At the PBEsol ΔSCF on r2SCAN+rVV10 geometries level, an N atom (in C2H6N; bonded to 2 C, and to Hf of the surface) of the adsorbed product of the step ZrCp(NMe2)3 → Zr(C5H5)(NMe2)2* + NMe2* on clean (1̄11) face of HfO₂ in the monoclinic phase (areal coverage of 0.76 per square nanometer) (remark: not checked against measurements; the product may have lower forms) shows a core-electron binding-energy shift, N 1s, relative to N bonded to 2 C and Zr in ZrCp(NMe2)3 gas, averaged over 3 such sites of -0.64 eV.